Calculated properties

crystal & space group & system & functional & remark & result & observed \\
\hline
ordered Zr$_{0.25}$Ti$_{0.75}$Se$_3$ & Cm, no. 8 & -1% uniaxial strain parallel to [100] & GFN1-xTB (tight binding) & - & average volume per atom 18.8 Å³ per atom & - \\
tungsten mononitride & P6$_3$mc, no. 186 & -0.8% equibiaxial strain in (0001) & PBEsol & doubtful & energy relative to the unstrained structure 2.544 meV atom⁻¹ & - \\
MgZn3Po4 & P-43m & - & HSE06 & - & heat of formation -0.48 eV atom⁻¹ & - \\
CrHfCa$_3$O$_7$ & I4mm, no. 107 & - & PBEsol & - & heat of formation -2.90 eV atom⁻¹ & - \\
Al2GeSe & I-42d & at 4 GPa & HSE06 & - & average volume per atom 22.4 Å³ per atom & - \\
Hf$_5$Se$_3$S & Cm, no. 8 & - & MACE-MPA-0 (machine-learned potential) & - & softest optical mode frequency at q = 0 (negative if unstable) 70.95 1/cm & - \\
Mg2Sc6N & Fm-3m & - & HSE06 & - & average volume per atom 21.2 Å³ per atom & - \\
Sb2S2Se & R3m & - & rev-vdW-DF2 & - & hole effective mass (harmonic mean over directions) 0.882 mₑ; Hill shear modulus 24.11 GPa; VRH Young's modulus 59.73 GPa; C$_{11}$ 95.71 GPa; C$_{12}$ 26.89 GPa & - \\
NiK$_2$Cl$_5$ & I4mm, no. 107 & - & MACE-MPA-0 (machine-learned potential) & - & Hill shear modulus 8.41 GPa; VRH Young's modulus 21.77 GPa; C$_{11}$ 30.93 GPa; C$_{12}$ 7.90 GPa; C$_{13}$ 13.90 GPa; C$_{33}$ 25.93 GPa & - \\
V$_2$ZnSe$_4$ & C2/m, no. 12 & +1.5% equibiaxial strain in (001) & r2SCAN & - & a 13.91 Å; unit-cell edge length b 3.503 Å; unit-cell edge length c 6.095 Å; crystallographic density D$_x$ 6.057 g cm⁻³; mean NN distance 2.507 Å; minimum first-shell distance around Se 2.459 Å & - \\
antipolar orthorhombic hafnium(IV) oxide & - & +2% strain along the [100] axis, no transverse cell relaxation & HSE06 & - & theoretical direct gap E$_g$,dir 6.042 eV & unstrained HfO2 (phase not stated): smallest direct gap 5.9 eV \\
IrY$_3$O & R$\bar{3}$c, no. 167 & - & SevenNet-0 (machine-learned potential) & without LO-TO splitting & highest optical phonon frequency at Γ 283 1/cm & - \\
Lu3ScO6 & R-3 & - & PBEsol & - & electron effective mass 0.45 mₑ & - \\
ordered Si$_{0.25}$Ge$_{0.75}$ & P3m1, no. 156 & +1.5% equibiaxial strain in (0001) & r2SCAN & - & energy relative to the unstrained structure 5.428 meV atom⁻¹; avg. in-plane stress (+ = tension) 2.923 GPa & - \\
AlGa$_2$ScN$_4$ & Pmm2, no. 25 & - & WC & - & hole effective mass (harmonic mean over directions) 1.433 mₑ & - \\
Sn$_2$InAuNi$_8$ & P3m1, no. 156 & - & r2SCAN & - & average volume per atom 13.4 Å³ per atom & - \\
Sn$_5$CoU & P4/mmm, no. 123 & - & HSEsol & - & density of states within about 0.2 eV of the Fermi energy 0.436 states/eV per atom; electron spin polarization in an energy window around E$_F$ 27.19 %; maximum local spin moment 2.178 Bohr magnetons & - \\
ordered Zn$_{0.5}$Hg$_{0.5}$Te & P2$_1$/m, no. 11 & - & LDA & doubtful: it includes the strain energy of another functional's geometry & heat of formation -0.12 eV atom⁻¹ & - \\
SnIrCoMg & F$\bar{4}$3m, no. 216 & -1.5% equibiaxial strain in (110) & WC & - & density of states within about 0.2 eV of the Fermi energy 0.516 states/eV per atom; mean Fermi velocity ⟨v$_F$⟩ 3.379 10⁵ m/s; electron spin polarization in an energy window around E$_F$ 26.50 %; maximum local spin moment 0.225 Bohr magnetons & - \\
Al$_6$Rh$_2$IrCo$_2$Ru & Pmm2, no. 25 & Pmm2 ordering, 33% unlike pairs & r2SCAN & - & a 2.943 Å; unit-cell edge length b 5.849 Å; unit-cell edge length c 8.808 Å; crystallographic density D$_x$ 8.529 g cm⁻³; mean NN distance 2.515 Å & - \\
ReMo3O12 & Im-3m & - & PET-OMat-S (machine-learned potential) & - & incompressibility 202 GPa & - \\
ZrTeFI & P1, no. 1 & - & LDA & doubtful: it includes the strain energy of another functional's geometry & heat of formation -1.98 eV atom⁻¹ & - \\
KLiSn4Cl10 & I422 & at 3 GPa & SevenNet-l3i5 (machine-learned potential) & - & average volume per atom 24.3 Å³ per atom & - \\
BaSrZr2O6 & Imm2 & - & rSCAN & - & electron effective mass 0.67 mₑ & - \\
IrNbCa$_2$O$_6$ & Fm$\bar{3}$m, no. 225 & - & r2SCAN & - & heat of formation -2.53 eV atom⁻¹ & - \\
RhThSb & F$\bar{4}$3m, no. 216 & - & r2SCAN+SOC & - & electron effective mass 0.36 mₑ & - \\
Sn$_2$Ir$_2$Mg & P4/nmm, no. 129 & - & HSE12s & - & ΔE relative to P$\bar{3}$m1 205.5 meV atom⁻¹ & - \\
ZrLi$_4$S$_4$ & I$\bar{4}$2m, no. 121 & - & PBEsol & - & heat of formation -1.33 eV atom⁻¹ & - \\
TiHfS$_2$Se$_2$ & P$\bar{3}$m1, no. 164 & -1% equibiaxial strain in (0001) & rev-vdW-DF2 & - & average volume per atom 21.3 Å³ per atom & - \\
Co$_2$SrBaO$_6$ & P$\bar{6}$m2, no. 187 & - & r2SCAN & - & crystallographic density D$_x$ 5.854 g cm⁻³; mean NN distance 2.049 Å; a 5.539 Å; unit-cell edge length c 4.685 Å; shortest Co nearest-neighbor distance 1.866 Å & - \\
Cu$_2$Ba$_2$AsSbF$_2$ & P4mm, no. 99 & - & PET-MAD-S 1.6 (machine-learned potential) & - & average volume per atom 21.8 Å³ per atom & - \\
half-Heusler SnPtMn & - & - & MACE-MPA-0 (machine-learned potential) & - & Hill shear modulus 26.79 GPa; VRH Young's modulus 73.94 GPa; C$_{11}$ 131.5 GPa; C$_{12}$ 88.67 GPa; C$_{44}$ 31.11 GPa; ν (Hill average) 0.380 & - \\